DFT results

formula, space group, case, functional, remark, result
β-silicon nitride, -, "Rhᵢ center, charge +2, spin 1/2, about Ci symmetry, nucleus: N with 3 Si at 1.78 to 1.80 Å and 1 Rh at 2.29 Å, 2.29 Å from the atom with the most spin, mean of 2 alike, the lower in isotropic coupling's size of 2 such", HSE06, "the sign means little, as η is near 1", e²Qq/h (¹⁴N) -0.68 MHz; quadrupolar asymmetry parameter ηQ 0.90
SiBr2 adsorbed on Mo/Si-terminated tetragonal MoSi2(110), -, -, rev-vdW-DF2, "this method missed its lab check on binding energies; some starts fell apart, so it may be short-lived", Gibbs free energy change on adsorption (harmonic) at 200 °C and 10 Pa -1.73 eV; Gibbs free energy change on adsorption (harmonic) at 300 °C and 10 Pa -1.46 eV; Gibbs free energy change on adsorption (harmonic) at 400 °C and 10 Pa -1.20 eV
"freestanding Hf₀.₅Zr₀.₅O₂ membrane with (011) faces and 8 cation layers, derived from the polar oIII polymorph (Pca2_1)", -, "polar axis c, Hf and Zr in alternate planes, with 1 × (O added as a peroxide) on each face per 37 Å² cell, faces named by its polarization as cut", r2SCAN+rVV10, "not checked against measurements; the film left that phase as it relaxed, and what it became depends on the search", effective coordination number (ECoN) of cation layer 7 from the positive polar face 6.9; effective coordination number (ECoN) of cation layer 8 from the positive polar face 5.8
amorphous In-Ga oxide (In:Ga = 1:2), -, "Ga atom (bonded to 5 O; 2.39 Å from the defect) at interstitial H (charge +1; as a hydroxyl; nearest metals Ga at 2.4 Å, In at 2.6 Å, In at 2.7 Å, In at 2.9 Å and Ga at 3.1 Å)", r2SCAN, "not checked against measurements; a learned potential made the glass; without the cell's charged background, about 0.2 eV higher per unit of positive charge; with the core hole its sign may differ", initial-state Ga 1s binding energy relative to the average for gallium in the defect-free film -0.04 eV; initial-state chemical shift of the Ga 1s XPS binding energy from the same atom's defect-free value 0.17 eV
a free-standing (001) film of 6 cation layers cut from polar orthorhombic (Pca21) HfO2, -, "polar axis c, 1×2 cell, with 2 × (OH⁻ added on the positive face and H⁺ added on the negative face), doped with 1 Mg for Hf and 1 O vacancy per 52 Å² cell, dopants in the middle layers", r2SCAN+rVV10, not checked against measurements; the doped film is only metastable; includes a lasting rearrangement of the host; sensitive to the arrangement of H; the k-mesh can miss a band edge, ionization energy of the negative polar surface 6.90 eV; P+ surface electron affinity 2.36 eV; electron affinity of the negative polar surface 2.61 eV
α-cristobalite SiO2(101) with 4.9 single silanols per nm², -, "reaction O-Hf(OiPr)3* → O-Hf(OH)(OiPr)2* + MeCH=CH2 (alkene elimination; following O-H* + Hf(OiPr)4 → O-Hf(OiPr)3* + iPrOH; the grafted Hf is bonded to one O and one OH of the surface), 1.63 nm² cell", HSE06-D3(BJ)//r2SCAN+rVV10, -, calculated energy gap of the unreacted thin slab including surface states 6.13 eV; vacuum-referenced highest occupied level of the unreacted slab -7.28 eV; slab LUMO energy relative to vacuum before the reaction step -1.15 eV; calculated thin-slab Eg including surface states after reaction and desorption of any gaseous byproduct 5.95 eV; highest occupied level of the slab relative to the vacuum level after the reaction and removal of any gaseous product -7.20 eV; vacuum-aligned lowest empty level of the slab after reaction and purge of any gaseous product -1.24 eV
bare Al(111), -, "ordered monolayer of the phosphonic acid C8H19O3P (R-PO(OH)2 → RPO3* + H2, R = octyl), 4.15 molecules per nm², 2 per cell", r2SCAN+rVV10 on rev-vdW-DF2 geometries, not checked against measurements, work function of the bare surface 4.15 eV
cobalt disilicide, Fm-3m, "decohesion at a (111) layer of interstitial carbon atoms, C1 fluorite type, C density 2.05 nm⁻² (1/4 planar primitive cells), cell kept neutral, split between atomic planes 1.53 Å apart, Si as the outermost layer on each side, C ending up on the relaxed post-cleavage surface", r2SCAN, -, QTAIM atomic charge q(C) -1.71 e; minimum C-Co distance 1.786 Å; C height above the topmost host atom -0.89 Å